First-principles data

1. AuCuSn2 [#164], (10-10) surface plane, film 3.7 angstroms in thickness: PET-OMAD-S (machine-learned potential) E_surf 0.7 J m⁻²
2. Hf5Te4 [#87], Cl atom occupying a Te lattice site (ClTe), 1 of 12 replaced: optPBE-vdW ΔE_sub 0.3 eV
3. Ni5GeS2 [#139], neutral Ni antisite on the Ge site (NiGe), 32-atom simulation cell: r2SCAN+rVV10 spin polarisation of the electronic states near the Fermi level -8.69 %, largest atomic spin magnetic moment 1.109 μB
4. CaZrO3, (010) slab, approximately 10 Å thick, indexed in the unit cell of the ordered structure: mBEEF calculated band gap 2.0 eV